At the r2SCAN+rVV10 level, the reaction O-SnMe(NMe2)2* + NH3 → O-SnMe(NH2)(NMe2)* + HNMe2 (co-reactant's ligand exchange; following O-H* + SnMe(NMe2)3 → O-SnMe(NMe2)2* + HNMe2; the grafted Sn is bonded to one O of the surface) on (101) face of α-cristobalite (SiO2) bearing 4.9 single silanols (≡Si–OH) per square nanometre (1.63 nm² surface cell) (remark: this method missed its lab check on barriers; a barrierless path may exist) shows a forward barrier from the adsorbed state of 0.26 eV, a saddle-point energy relative to the reactant asymptote of -0.38 eV, a ΔE‡_rev (adsorbed products → TS) of 0.65 eV and an effective activation barrier E_eff (maximum height of any state above any preceding state, desorption included) of 1.02 eV.